Relaxed structures from a DFT study of Be on Si's site at the Si core of the basal 90° Shockley partial in SiC (P63mc)

They can include metastable forms and reference structures, such as a clean host or a free molecule. Learned potentials proposed many of the starting structures, and made any amorphous part.

The defect in the dipole's cell (BeC448Si447, charge -1, net moment 1 μB), relaxed in r2SCAN:
896
Lattice="19.5527 -20.1928 -1.5565 17.7566 20.1928 1.5522 0 0 12.3107" pbc="T T T"
Si 8.975 -2.386 -0.185
C 8.89 -5.504 -0.063
C 17.576 -17.965 -0.017
Si 19.366 -17.342 -0.011
C 19.454 -15.449 -0.012
Si 15.936 -14.795 -0.013
Si 21.242 -14.823 -0.012
C 15.97 -12.904 -0.012
C 21.283 -12.921 -0.013
Si 14.205 -12.274 -0.013
Si 19.512 -12.287 -0.012
Si 24.853 -12.309 -0.019
C 14.205 -10.4 -0.013
C 19.521 -10.396 -0.011
C 24.865 -10.399 -0.014
Si 12.429 -9.79 -0.014
Si 17.743 -9.764 -0.011
Si 23.084 -9.754 -0.011
Si 28.432 -9.758 -0.015
C 12.412 -7.915 -0.019
C 17.721 -7.872 -0.009
C 23.076 -7.845 -0.008
C 28.441 -7.831 -0.008
Si 8.883 -7.354 -0.035
Si 14.172 -7.282 -0.012
Si 19.491 -7.238 -0.008
Si 24.857 -7.194 -0.006
Si 30.232 -7.202 -0.016
C 14.13 -5.405 -0.008
C 19.437 -5.351 -0.005
C 24.829 -5.288 0
C 30.257 -5.285 -0.02
Si 10.645 -4.887 -0.019
Si 5.408 -4.813 -0.021
Si 15.876 -4.747 -0.005
Si 21.204 -4.702 -0.005
Si 32.076 -4.686 -0.012
Si 26.615 -4.613 0.029
C 10.653 -3.056 -0.008
C 5.49 -2.926 -0.019
C 15.775 -2.856 0.004
C 21.088 -2.811 -0.006
C 32.157 -2.78 -0.018
Si 13.991 -2.253 0.005
Si 3.789 -2.239 0.01
Si 19.274 -2.196 -0.001
Si 24.649 -2.08 0.029
Si 30.363 -2.104 -0.031
C 13.787 -0.366 0.029
C 19.063 -0.313 0.003
C 24.315 -0.256 -0.018
C 36.007 -0.303 -0.008
C 26.564 -2.689 0.084
C 4.053 -0.346 0.07
Si 5.931 0.243 0.122
Si 11.994 0.229 0.072
Si 27.154 0.572 0.29
Si 9.407 0.204 1.202
C 8.072 -3.028 1.363
C 8.969 2.096 1.413
C 20.229 -17.98 1.531
Si 22.038 -17.362 1.535
C 22.119 -15.466 1.528
C 16.804 -15.433 1.525
Si 23.919 -14.85 1.521
Si 18.582 -14.808 1.526
C 13.327 -12.881 1.527
C 18.623 -12.912 1.526
C 23.953 -12.939 1.521
Si 16.856 -12.281 1.526
Si 22.178 -12.294 1.525
C 11.55 -10.409 1.526
C 16.86 -10.397 1.527
C 22.191 -10.395 1.527
C 27.54 -10.408 1.523
Si 9.772 -9.809 1.523
Si 15.084 -9.775 1.527
Si 20.409 -9.76 1.528
Si 25.76 -9.752 1.526
C 9.765 -7.942 1.511
C 15.063 -7.892 1.526
C 20.391 -7.862 1.531
C 25.761 -7.832 1.531
Si 11.53 -7.325 1.526
Si 16.825 -7.255 1.53
Si 22.168 -7.222 1.531
Si 27.546 -7.183 1.535
C 6.256 -5.456 1.515
C 11.509 -5.463 1.529
C 16.773 -5.37 1.533
C 22.119 -5.331 1.534
C 27.552 -5.267 1.547
Si 8.03 -4.878 1.457
Si 13.243 -4.786 1.53
Si 18.529 -4.724 1.534
Si 23.894 -4.665 1.537
Si 29.374 -4.646 1.532
C 2.887 -2.871 1.541
C 13.168 -2.895 1.543
C 18.414 -2.832 1.538
C 23.776 -2.781 1.54
C 29.437 -2.745 1.531
Si 6.372 -2.359 1.526
Si 11.398 -2.311 1.527
Si 16.615 -2.216 1.544
Si 21.949 -2.169 1.537
Si 33.11 -2.171 1.524
C 1.343 -0.317 1.549
C 21.705 -0.294 1.537
C 33.352 -0.279 1.496
Si 19.914 0.326 1.543
Si 35.154 0.337 1.521
Si 29.879 0.408 1.507
Be 24.896 0.563 1.486
C 3.352 2.194 1.55
C 19.733 2.219 1.545
Si 5.181 2.797 1.544
Si 10.755 2.757 1.516
Si 16.16 2.82 1.548
Si 21.487 2.855 1.545
Si 31.848 2.895 1.539
C 5.248 4.697 1.535
C 10.689 4.66 1.531
C 16.07 4.712 1.544
C 21.401 4.746 1.547
C 31.919 4.781 1.54
Si 7.056 5.309 1.508
Si 12.472 5.316 1.54
Si 17.843 5.353 1.544
Si 28.422 5.455 1.545
C 7.078 7.23 1.527
C 12.444 7.227 1.541
C 17.799 7.25 1.544
C 23.12 7.279 1.547
C 28.428 7.324 1.541
Si 10.655 7.855 1.538
Si 16.015 7.869 1.544
Si 21.346 7.882 1.545
Si 26.651 7.912 1.547
C 10.658 9.773 1.542
C 16.007 9.765 1.544
C 21.33 9.764 1.543
C 26.644 9.776 1.538
Si 14.23 10.403 1.544
Si 19.56 10.394 1.544
Si 24.868 10.381 1.54
C 14.251 12.31 1.546
C 19.572 12.286 1.544
C 24.866 12.25 1.535
Si 16.04 12.93 1.546
Si 21.347 12.897 1.542
C 16.094 14.825 1.548
C 21.389 14.78 1.543
Si 17.89 15.45 1.549
Si 27.627 -2.087 1.598
C 11.156 -0.421 1.593
C 16.395 -0.331 1.561
Si 3.15 0.302 1.567
Si 14.576 0.285 1.584
C 14.385 2.178 1.551
C 24.937 2.349 1.555
C 30.072 2.295 1.55
Si 26.639 2.965 1.599
C 26.671 4.84 1.57
Si 23.156 5.392 1.551
C 18.003 17.347 1.554
Si 16.252 17.995 1.551
C 28.058 -0.218 1.71
C 6.745 -0.523 1.758
C 8.277 -0.527 2.471
Si 8.809 -2.358 2.906
Si 8.883 -7.341 3.045
C 8.878 -5.479 3.02
Si 10.618 -4.831 3.05
Si 24.663 -2.076 3.046
C 24.383 -0.238 3.025
C 30.788 -0.245 2.994
Si 32.541 0.362 3.041
Si 7.942 2.719 2.972
C 7.955 4.642 3.026
C 17.571 -17.964 3.062
Si 19.363 -17.341 3.067
C 19.451 -15.448 3.065
Si 15.947 -14.782 3.065
Si 21.24 -14.822 3.065
C 15.977 -12.897 3.066
C 21.282 -12.921 3.064
Si 14.208 -12.276 3.067
Si 19.51 -12.287 3.066
Si 24.855 -12.31 3.058
C 14.207 -10.403 3.066
C 19.52 -10.396 3.067
C 24.867 -10.4 3.064
Si 12.432 -9.795 3.064
Si 17.742 -9.766 3.067
Si 23.084 -9.754 3.066
Si 28.432 -9.758 3.064
C 12.419 -7.925 3.059
C 17.72 -7.874 3.068
C 23.076 -7.846 3.07
C 28.441 -7.83 3.074
Si 14.174 -7.283 3.063
Si 19.49 -7.239 3.07
Si 24.858 -7.195 3.07
Si 30.232 -7.202 3.074
C 14.134 -5.405 3.065
C 19.435 -5.352 3.073
C 24.829 -5.291 3.072
C 30.259 -5.285 3.082
Si 5.409 -4.819 3.065
Si 15.876 -4.745 3.072
Si 21.202 -4.704 3.073
Si 32.082 -4.693 3.073
Si 26.614 -4.611 3.076
C 5.495 -2.94 3.073
C 10.575 -2.936 3.057
C 15.772 -2.852 3.08
C 21.082 -2.815 3.075
C 32.175 -2.798 3.075
C 26.561 -2.686 3.078
Si 3.784 -2.248 3.08
Si 13.982 -2.247 3.087
Si 19.27 -2.197 3.078
Si 30.398 -2.109 3.065
C 13.702 -0.365 3.142
C 3.972 -0.35 3.109
C 19.051 -0.314 3.075
C 35.997 -0.302 3.071
Si 5.765 0.24 3.146
Si 0.5 0.321 3.091
Si 17.256 0.311 3.088
Si 22.587 0.346 3.058
C 6.068 2.131 3.067
C 11.664 2.12 3.087
C 17.075 2.204 3.084
C 22.363 2.242 3.086
C 32.703 2.255 3.071
C 27.529 2.386 3.149
Si 13.457 2.782 3.091
Si 18.834 2.84 3.081
Si 24.097 2.902 3.078
Si 34.478 2.87 3.073
Si 29.268 3.002 3.09
C 13.379 4.681 3.081
C 18.744 4.729 3.082
C 24.034 4.794 3.102
C 29.301 4.855 3.08
Si 9.76 5.28 3.065
Si 15.161 5.334 3.083
Si 20.507 5.369 3.083
Si 25.782 5.436 3.1
Si 31.067 5.437 3.079
C 9.758 7.208 3.075
C 15.123 7.239 3.083
C 20.465 7.261 3.083
C 25.771 7.309 3.089
Si 7.978 7.865 3.07
Si 13.335 7.861 3.082
Si 18.686 7.876 3.082
Si 23.995 7.898 3.085
Si 29.309 7.918 3.08
C 13.332 9.768 3.083
C 18.673 9.765 3.082
C 23.984 9.769 3.079
Si 11.553 10.421 3.081
Si 16.9 10.398 3.083
Si 22.212 10.388 3.081
C 11.568 12.345 3.085
C 16.918 12.298 3.084
C 22.217 12.27 3.08
Si 18.7 12.917 3.084
Si 23.991 12.867 3.073
Si 13.365 12.953 3.084
C 18.753 14.808 3.086
C 13.409 14.853 3.084
Si 20.538 15.427 3.084
Si 15.219 15.468 3.086
C 15.324 17.367 3.087
Si 18.909 17.979 3.094
Si 11.824 0.22 3.188
Si 27.836 0.574 3.438
Si 8.34 0.213 4.293
C 8.057 -3.007 4.496
Si 29.945 0.539 4.462
C 8.796 2.082 4.503
C 20.228 -17.978 4.605
Si 22.035 -17.359 4.609
C 22.118 -15.464 4.602
C 16.804 -15.434 4.604
Si 18.582 -14.809 4.605
Si 23.918 -14.849 4.596
C 13.323 -12.888 4.605
C 18.623 -12.913 4.605
C 23.953 -12.938 4.597
Si 16.856 -12.28 4.606
Si 22.178 -12.294 4.602
C 11.55 -10.409 4.602
C 16.86 -10.397 4.606
C 22.191 -10.395 4.605
C 27.539 -10.41 4.6
Si 9.773 -9.809 4.598
Si 15.084 -9.773 4.604
Si 20.409 -9.76 4.606
Si 25.76 -9.752 4.603
C 9.766 -7.944 4.584
C 15.063 -7.89 4.604
C 20.392 -7.861 4.608
C 25.76 -7.83 4.609
Si 11.529 -7.322 4.589
Si 16.825 -7.254 4.607
Si 22.17 -7.22 4.609
Si 27.542 -7.175 4.613
C 6.257 -5.462 4.597
C 11.508 -5.457 4.582
C 16.772 -5.37 4.611
C 22.124 -5.327 4.612
C 27.532 -5.243 4.625
Si 8.021 -4.868 4.556
Si 13.249 -4.797 4.604
Si 18.528 -4.724 4.612
Si 23.902 -4.663 4.61
Si 29.334 -4.601 4.608
C 2.89 -2.865 4.62
C 13.183 -2.917 4.615
C 18.413 -2.832 4.617
C 23.806 -2.773 4.607
C 29.334 -2.631 4.603
Si 11.417 -2.364 4.627
Si 6.376 -2.299 4.609
Si 16.616 -2.216 4.62
Si 21.954 -2.168 4.609
Si 33.121 -2.173 4.605
C 1.357 -0.317 4.639
C 16.409 -0.33 4.626
C 21.686 -0.292 4.59
C 33.349 -0.281 4.596
Si 14.601 0.287 4.642
Si 19.899 0.326 4.608
Si 35.15 0.337 4.611
Si 25.09 0.378 4.585
C 3.366 2.188 4.633
C 14.401 2.18 4.625
C 19.724 2.22 4.62
C 24.958 2.284 4.639
C 30.137 2.389 4.616
Si 10.686 2.685 4.6
Si 5.201 2.782 4.627
Si 16.167 2.823 4.623
Si 21.474 2.859 4.614
Si 31.885 2.935 4.613
C 10.656 4.62 4.611
C 5.256 4.687 4.615
C 16.075 4.714 4.621
C 21.396 4.749 4.623
C 26.663 4.835 4.647
C 31.94 4.809 4.616
Si 7.064 5.295 4.588
Si 12.455 5.296 4.617
Si 17.846 5.354 4.621
Si 23.146 5.409 4.623
Si 28.423 5.447 4.628
C 7.08 7.222 4.604
C 12.436 7.216 4.619
C 17.801 7.251 4.621
C 23.116 7.289 4.624
C 28.427 7.317 4.622
Si 10.653 7.856 4.615
Si 16.016 7.869 4.621
Si 21.342 7.886 4.622
Si 26.65 7.911 4.624
C 10.658 9.773 4.619
C 16.007 9.765 4.621
C 21.328 9.766 4.62
C 26.644 9.775 4.615
Si 14.23 10.405 4.621
Si 19.558 10.395 4.621
Si 24.869 10.382 4.617
C 14.251 12.312 4.622
C 19.571 12.286 4.622
C 24.867 12.255 4.612
Si 16.04 12.931 4.623
Si 21.346 12.896 4.62
C 16.094 14.826 4.624
C 21.388 14.779 4.621
Si 17.89 15.451 4.625
C 18.001 17.35 4.631
Si 16.249 17.995 4.627
Si 27.366 -2.058 4.669
C 6.593 -0.403 4.688
Si 3.177 0.298 4.665
Si 26.662 2.971 4.673
C 11.027 -0.534 4.838
C 26.879 -0.232 4.799
C 9.484 -0.554 5.513
Si 8.975 -2.386 5.971
C 17.578 -17.965 6.138
Si 19.368 -17.342 6.144
C 19.454 -15.449 6.143
Si 15.938 -14.795 6.142
Si 21.242 -14.823 6.143
C 15.97 -12.904 6.143
C 21.283 -12.921 6.142
Si 14.205 -12.274 6.142
Si 19.512 -12.287 6.143
Si 24.853 -12.309 6.136
C 14.205 -10.4 6.142
C 19.521 -10.396 6.144
C 24.865 -10.399 6.142
Si 12.429 -9.79 6.141
Si 17.743 -9.764 6.144
Si 23.084 -9.754 6.144
Si 28.433 -9.759 6.14
C 12.412 -7.915 6.136
C 17.721 -7.872 6.146
C 23.075 -7.845 6.148
C 28.441 -7.831 6.146
Si 8.883 -7.354 6.12
Si 14.172 -7.281 6.144
Si 19.49 -7.239 6.147
Si 24.858 -7.195 6.149
Si 30.233 -7.204 6.138
C 8.89 -5.504 6.092
C 14.131 -5.404 6.148
C 30.259 -5.288 6.133
Si 10.645 -4.887 6.137
Si 5.408 -4.813 6.134
Si 21.203 -4.703 6.15
Si 32.078 -4.688 6.142
C 10.653 -3.055 6.147
C 5.49 -2.926 6.136
C 32.161 -2.783 6.136
Si 30.37 -2.107 6.122
C 24.234 -0.26 6.12
C 36.006 -0.303 6.144
C 30.639 -0.215 6.068
Si 22.491 0.347 6.136
Si 32.488 0.371 6.117
C 11.691 2.121 6.143
Si 7.953 2.723 6.091
C 7.958 4.645 6.126
Si 9.76 5.283 6.145
Si 7.978 7.864 6.147
C 19.436 -5.35 6.151
C 24.829 -5.288 6.156
Si 15.876 -4.747 6.151
Si 26.616 -4.615 6.186
C 15.776 -2.856 6.159
C 21.085 -2.811 6.151
C 26.561 -2.685 6.246
Si 13.992 -2.253 6.16
Si 3.789 -2.238 6.165
Si 19.27 -2.196 6.155
Si 24.634 -2.111 6.17
C 13.788 -0.365 6.185
C 4.053 -0.346 6.225
C 19.055 -0.311 6.16
Si 11.994 0.229 6.228
Si 0.495 0.323 6.164
Si 17.247 0.311 6.17
C 6.098 2.14 6.183
C 17.071 2.204 6.165
C 22.347 2.245 6.156
C 32.697 2.257 6.15
C 27.514 2.356 6.223
Si 13.47 2.794 6.155
Si 18.832 2.838 6.161
Si 24.068 2.93 6.152
Si 29.264 2.946 6.17
Si 34.477 2.867 6.155
C 13.384 4.688 6.157
C 18.743 4.728 6.162
C 24.028 4.803 6.16
C 29.294 4.821 6.165
Si 15.164 5.337 6.158
Si 20.506 5.369 6.161
Si 25.781 5.441 6.177
Si 31.061 5.425 6.157
C 9.759 7.211 6.152
C 15.125 7.24 6.159
C 20.464 7.261 6.161
C 25.77 7.311 6.166
Si 13.336 7.86 6.156
Si 18.686 7.876 6.161
Si 23.994 7.9 6.162
Si 29.31 7.92 6.158
C 13.334 9.766 6.158
C 18.672 9.765 6.16
C 23.984 9.77 6.157
Si 11.555 10.416 6.158
Si 16.899 10.398 6.16
Si 22.212 10.388 6.159
C 11.573 12.333 6.162
C 16.918 12.298 6.162
C 22.217 12.269 6.158
Si 18.699 12.918 6.161
Si 23.991 12.864 6.153
Si 13.367 12.95 6.163
C 13.415 14.849 6.165
C 18.752 14.809 6.163
Si 20.538 15.429 6.163
Si 15.222 15.467 6.164
C 15.331 17.366 6.167
Si 18.911 17.98 6.173
Si 5.931 0.243 6.277
Si 27.159 0.539 6.517
Si 9.408 0.204 7.357
C 8.072 -3.028 7.518
Si 8.03 -4.878 7.612
C 33.357 -0.28 7.65
Si 25.076 0.534 7.568
C 8.969 2.096 7.568
C 20.23 -17.98 7.687
Si 22.038 -17.362 7.69
C 22.119 -15.466 7.684
C 16.806 -15.432 7.68
Si 23.919 -14.85 7.677
Si 18.583 -14.808 7.681
C 13.327 -12.88 7.682
C 18.623 -12.912 7.681
C 23.953 -12.939 7.677
Si 16.856 -12.28 7.681
Si 22.178 -12.294 7.681
C 11.55 -10.409 7.681
C 16.86 -10.397 7.682
C 22.191 -10.395 7.683
C 27.54 -10.409 7.678
Si 9.772 -9.808 7.678
Si 15.084 -9.775 7.682
Si 20.408 -9.76 7.684
Si 25.76 -9.753 7.681
C 9.765 -7.942 7.666
C 15.063 -7.892 7.681
C 20.391 -7.862 7.686
C 25.762 -7.833 7.686
Si 11.53 -7.325 7.681
Si 16.825 -7.255 7.685
Si 22.168 -7.223 7.687
Si 27.548 -7.186 7.69
C 6.256 -5.456 7.671
C 11.509 -5.463 7.685
C 16.773 -5.37 7.689
C 22.119 -5.331 7.69
C 27.556 -5.269 7.701
Si 13.243 -4.786 7.686
Si 18.529 -4.723 7.69
Si 23.893 -4.672 7.693
Si 29.382 -4.654 7.687
C 2.887 -2.871 7.696
C 13.168 -2.895 7.699
C 18.414 -2.831 7.695
C 23.775 -2.782 7.698
C 29.454 -2.759 7.685
Si 6.372 -2.359 7.681
Si 11.398 -2.31 7.682
Si 16.614 -2.215 7.701
Si 21.94 -2.173 7.695
Si 33.114 -2.172 7.679
C 11.157 -0.42 7.749
C 1.341 -0.317 7.704
C 16.396 -0.33 7.719
C 21.694 -0.292 7.696
Si 3.15 0.302 7.722
Si 14.576 0.285 7.741
Si 19.9 0.327 7.703
Si 35.156 0.337 7.676
Si 29.923 0.394 7.669
C 3.352 2.194 7.705
C 14.385 2.178 7.707
C 19.728 2.22 7.701
C 30.084 2.289 7.707
C 24.91 2.389 7.708
Si 5.181 2.797 7.699
Si 10.755 2.758 7.671
Si 16.16 2.82 7.704
Si 21.475 2.862 7.699
Si 31.855 2.894 7.694
C 5.248 4.697 7.69
C 10.689 4.66 7.687
C 16.07 4.712 7.7
C 21.398 4.749 7.702
C 26.665 4.85 7.725
C 31.921 4.781 7.695
Si 7.056 5.309 7.664
Si 12.472 5.316 7.696
Si 17.843 5.353 7.7
Si 23.15 5.401 7.707
Si 28.424 5.458 7.7
C 7.078 7.23 7.682
C 12.445 7.227 7.696
C 17.8 7.25 7.7
C 23.119 7.283 7.702
C 28.426 7.324 7.696
Si 10.656 7.855 7.693
Si 16.015 7.869 7.699
Si 21.343 7.884 7.7
Si 26.65 7.915 7.701
C 10.658 9.773 7.697
C 16.007 9.765 7.699
C 21.329 9.765 7.698
C 26.644 9.778 7.693
Si 14.23 10.403 7.699
Si 19.559 10.395 7.699
Si 24.867 10.382 7.695
C 14.251 12.309 7.701
C 19.572 12.287 7.7
C 24.866 12.251 7.69
Si 16.039 12.93 7.701
Si 21.347 12.897 7.697
C 16.094 14.825 7.703
C 21.389 14.781 7.698
Si 17.89 15.45 7.704
C 18.002 17.347 7.709
Si 16.252 17.995 7.705
Si 27.657 -2.091 7.757
Si 26.659 2.991 7.751
C 6.745 -0.523 7.913
C 28.158 -0.239 7.875
C 8.277 -0.527 8.627
Si 8.809 -2.358 9.061
Si 7.942 2.719 9.127
C 17.572 -17.964 9.219
Si 19.363 -17.341 9.223
C 19.451 -15.448 9.221
Si 15.948 -14.781 9.22
Si 21.24 -14.822 9.221
C 15.978 -12.896 9.221
C 21.282 -12.921 9.22
Si 14.208 -12.276 9.222
Si 19.51 -12.287 9.221
Si 24.855 -12.311 9.214
C 14.207 -10.402 9.221
C 19.52 -10.396 9.223
C 24.867 -10.4 9.22
Si 12.432 -9.794 9.219
Si 17.742 -9.765 9.222
Si 23.084 -9.755 9.222
Si 28.433 -9.759 9.22
C 12.419 -7.925 9.215
C 17.72 -7.873 9.224
C 23.076 -7.846 9.225
C 28.442 -7.831 9.229
Si 8.883 -7.341 9.201
Si 14.174 -7.283 9.219
Si 19.49 -7.239 9.225
Si 24.858 -7.197 9.225
Si 30.233 -7.204 9.23
C 8.878 -5.479 9.175
C 14.134 -5.405 9.221
C 19.436 -5.351 9.229
C 24.832 -5.291 9.227
C 30.262 -5.289 9.238
Si 5.409 -4.819 9.22
Si 10.618 -4.831 9.205
Si 15.876 -4.745 9.228
Si 21.202 -4.704 9.231
Si 32.085 -4.696 9.228
Si 26.62 -4.619 9.23
C 5.495 -2.94 9.228
C 10.575 -2.936 9.212
C 15.771 -2.852 9.236
C 21.083 -2.814 9.235
C 32.182 -2.802 9.231
C 26.572 -2.69 9.23
Si 3.784 -2.248 9.235
Si 13.982 -2.247 9.243
Si 19.27 -2.197 9.236
Si 24.68 -2.113 9.208
Si 30.409 -2.111 9.222
C 19.056 -0.314 9.239
C 35.997 -0.301 9.228
C 24.416 -0.233 9.164
C 30.818 -0.249 9.162
Si 0.5 0.321 9.247
Si 17.257 0.311 9.248
Si 22.566 0.357 9.215
Si 32.558 0.361 9.203
C 6.068 2.131 9.222
C 11.664 2.12 9.242
C 17.075 2.204 9.241
C 22.358 2.246 9.24
C 32.71 2.256 9.227
Si 13.457 2.782 9.247
Si 18.835 2.841 9.24
Si 34.483 2.871 9.228
Si 29.275 3 9.241
C 7.955 4.642 9.181
C 13.379 4.681 9.237
C 18.744 4.729 9.239
C 29.301 4.854 9.234
Si 9.76 5.28 9.221
Si 15.161 5.334 9.239
Si 20.507 5.369 9.242
Si 31.069 5.437 9.234
C 9.759 7.208 9.231
C 15.123 7.239 9.238
C 20.465 7.261 9.239
C 25.77 7.314 9.244
Si 7.978 7.864 9.225
Si 13.335 7.861 9.238
Si 18.686 7.876 9.238
Si 23.994 7.901 9.242
Si 29.31 7.919 9.236
C 13.332 9.767 9.238
C 18.673 9.765 9.238
C 23.983 9.77 9.235
Si 11.553 10.42 9.237
Si 16.9 10.398 9.238
Si 22.212 10.388 9.237
C 11.568 12.343 9.24
C 16.918 12.298 9.239
C 22.217 12.27 9.235
Si 18.699 12.917 9.239
Si 23.99 12.867 9.229
Si 13.365 12.952 9.239
C 18.752 14.808 9.241
C 13.411 14.852 9.239
Si 20.538 15.427 9.239
Si 15.22 15.468 9.241
C 15.326 17.366 9.242
Si 18.909 17.979 9.249
C 13.701 -0.365 9.298
C 3.971 -0.35 9.264
Si 5.765 0.24 9.301
Si 11.824 0.22 9.344
C 27.528 2.381 9.294
Si 24.076 2.927 9.262
C 24.032 4.802 9.256
Si 25.782 5.446 9.259
Si 27.875 0.567 9.574
Si 8.34 0.213 10.449
Si 29.961 0.545 10.618
C 9.766 -7.944 10.739
Si 11.529 -7.323 10.745
C 11.508 -5.457 10.738
Si 8.021 -4.869 10.711
C 8.057 -3.007 10.651
C 8.796 2.082 10.658
Si 7.064 5.295 10.743
C 20.228 -17.978 10.761
Si 22.035 -17.359 10.765
C 22.118 -15.464 10.758
C 16.803 -15.434 10.759
Si 18.582 -14.809 10.761
Si 23.918 -14.849 10.752
C 13.324 -12.886 10.76
C 18.623 -12.913 10.761
C 23.953 -12.938 10.752
Si 16.856 -12.28 10.761
Si 22.178 -12.294 10.758
C 11.55 -10.409 10.758
C 16.86 -10.397 10.762
C 22.191 -10.395 10.76
C 27.539 -10.41 10.755
Si 9.773 -9.809 10.753
Si 15.084 -9.773 10.76
Si 20.409 -9.759 10.761
Si 25.76 -9.752 10.759
C 15.063 -7.89 10.76
C 20.393 -7.86 10.764
C 25.76 -7.831 10.764
Si 16.825 -7.254 10.763
Si 22.171 -7.219 10.764
Si 27.543 -7.176 10.768
C 6.257 -5.462 10.752
C 16.772 -5.37 10.766
C 22.127 -5.326 10.767
C 27.534 -5.246 10.779
Si 13.249 -4.797 10.76
Si 18.528 -4.724 10.768
Si 23.906 -4.661 10.767
Si 29.336 -4.602 10.763
C 2.89 -2.865 10.776
C 13.182 -2.917 10.77
C 18.413 -2.833 10.773
C 23.816 -2.767 10.764
C 29.338 -2.632 10.756
Si 11.416 -2.364 10.783
Si 6.376 -2.299 10.764
Si 16.616 -2.216 10.776
Si 21.964 -2.168 10.769
Si 33.122 -2.173 10.762
Si 27.376 -2.064 10.824
C 6.593 -0.403 10.843
C 1.357 -0.317 10.795
C 16.409 -0.331 10.783
C 21.721 -0.289 10.757
C 33.354 -0.281 10.76
Si 3.177 0.298 10.821
Si 14.601 0.287 10.798
Si 19.916 0.327 10.771
Si 35.153 0.338 10.771
Si 25.116 0.386 10.781
C 3.366 2.188 10.789
C 14.401 2.181 10.78
C 19.729 2.22 10.778
C 24.963 2.286 10.784
C 30.142 2.395 10.769
Si 10.685 2.685 10.755
Si 5.201 2.782 10.783
Si 16.168 2.823 10.779
Si 21.479 2.858 10.785
Si 31.889 2.938 10.768
Si 26.664 2.98 10.819
C 10.656 4.62 10.766
C 5.256 4.687 10.77
C 16.075 4.714 10.777
C 21.398 4.748 10.779
C 26.664 4.84 10.798
C 31.941 4.811 10.771
Si 12.455 5.296 10.773
Si 17.846 5.354 10.778
Si 23.148 5.408 10.789
Si 28.424 5.45 10.782
C 7.08 7.222 10.76
C 12.436 7.216 10.774
C 17.801 7.251 10.777
C 23.116 7.288 10.78
C 28.427 7.319 10.776
Si 10.653 7.856 10.77
Si 16.017 7.869 10.776
Si 21.343 7.886 10.778
Si 26.651 7.912 10.781
C 10.658 9.773 10.774
C 16.008 9.765 10.777
C 21.328 9.766 10.776
C 26.644 9.775 10.771
Si 14.23 10.405 10.776
Si 19.558 10.395 10.777
Si 24.869 10.383 10.773
C 14.25 12.312 10.778
C 19.571 12.286 10.777
C 24.867 12.255 10.767
Si 16.04 12.931 10.778
Si 21.346 12.896 10.775
C 16.094 14.826 10.78
C 21.388 14.779 10.776
Si 17.89 15.451 10.781
C 18.002 17.35 10.787
Si 16.249 17.995 10.783
C 26.901 -0.237 10.916
C 11.026 -0.534 10.993
C 9.483 -0.554 11.669
C 30.624 -0.212 12.231
Si 7.953 2.723 12.246
Si 0.495 0.323 12.321
Si 17.252 0.31 12.325
Si 22.564 0.346 12.315
Si 32.482 0.373 12.278
C 6.099 2.14 12.339
C 11.691 2.121 12.298
C 17.073 2.203 12.321
C 22.362 2.242 12.314
C 32.694 2.258 12.307
Si 13.469 2.794 12.31
Si 18.836 2.838 12.319
Si 24.098 2.902 12.341
Si 34.476 2.868 12.311
Si 29.265 2.956 12.32
C 7.958 4.645 12.281
C 13.384 4.688 12.312
C 18.744 4.728 12.317
C 24.034 4.794 12.315
C 29.296 4.828 12.319
Si 9.76 5.283 12.3
Si 15.164 5.338 12.314
Si 20.508 5.367 12.319
Si 25.783 5.435 12.338
Si 31.062 5.428 12.312
C 9.759 7.211 12.308
C 15.125 7.24 12.314
C 20.465 7.26 12.317
C 25.771 7.309 12.321
Si 7.978 7.864 12.302
Si 13.336 7.86 12.312
Si 18.686 7.875 12.316
Si 23.995 7.898 12.319
Si 29.31 7.92 12.314
C 13.334 9.766 12.314
C 18.673 9.764 12.316
C 23.984 9.769 12.312
Si 11.555 10.416 12.314
Si 16.899 10.398 12.316
Si 22.212 10.387 12.314
C 11.573 12.333 12.319
C 16.918 12.298 12.317
C 22.217 12.269 12.313
Si 13.367 12.95 12.319
Si 18.699 12.918 12.317
Si 23.991 12.864 12.308
C 13.415 14.849 12.322
C 18.752 14.809 12.319
Si 20.538 15.429 12.318
Si 15.222 15.467 12.321
C 15.331 17.365 12.323
Si 18.911 17.98 12.329
C 27.518 2.371 12.362
